(110) slab in vacuum with 9 cation layers cleaved from bulk rock-salt GaN (space group Fm-3m), unpassivated by PBEsol on r2SCAN+rVV10 geometries (remark: not checked against measurements) -> parent bulk energy referenced to wurtzite (P63mc) 873.2 meV per cation